Calculated properties

* amorphous InGaZnO4 of low density (5.24 g/cm³), In atom (neighbours O at 2.06, 2.06, 2.08 and 2.12 Å; nearest metal Zn at 3.17 Å; 3.74 Å from the defect) at an O vacancy (charge +1; the missing O was bonded to 1 In, 1 Ga and 1 Zn; nearest metals Ga at 1.5 Å, Zn at 2.0 Å, In at 2.4 Å, Zn at 3.0 Å and In at 3.6 Å): r²SCAN (remark: not checked against measurements; a learned potential made the glass; this method's Ga and In couplings were 30 to 70% too small in two measured radicals; the isotropic part lacks core polarization; this form is never the stable one in HSE06) isotropic ¹¹⁵In HFCC 96.0 MHz, smallest-magnitude eigenvalue of the In-115 hyperfine matrix 93.0 MHz, principal value of A(¹¹⁵In) with the second-largest magnitude 94.0 MHz, principal hyperfine parameter Aii of ¹¹⁵In (largest in magnitude) 102 MHz
* amorphous In-Ga-Zn oxide (In:Ga:Zn = 2:1:1), In atom (neighbours O at 1.99, 2.06, 2.10 and 2.24 Å; nearest metal Ga at 3.15 Å; 2.25 Å from the defect) at an O vacancy (charge +1; the missing O was bonded to 1 In, 1 Ga and 1 Zn; nearest metals Ga at 1.8 Å, In at 2.3 Å, Zn at 2.6 Å, Ga at 3.4 Å and Zn at 3.5 Å): r²SCAN (remark: not checked against measurements; a learned potential made the glass; it may ionize in a larger cell; this method's Ga and In couplings were 30 to 70% too small in two measured radicals; the isotropic part lacks core polarization; this form is never the stable one in HSE06) isotropic ¹¹⁵In HFCC 480 MHz, smallest-magnitude eigenvalue of the In-115 hyperfine matrix 455 MHz, principal value of A(¹¹⁵In) with the second-largest magnitude 458 MHz, principal hyperfine parameter Aii of ¹¹⁵In (largest in magnitude) 526 MHz